Simulation summary

* Cu<sub>4</sub>Zn<sub>5</sub>Ga (space group C2/m, monoclinic): r²SCAN plasma frequency 6.99 eV, square root of the mean-square Fermi velocity 10.0 ×10⁵ m/s, ρ·λ 10.7 ×10⁻¹⁶ Ω m², minimum plasma energy ħω_p 5.75 eV, Drude plasma energy (maximum over directions) 7.88 eV, ρλ product along the best axis 8.88 ×10⁻¹⁶ Ω m²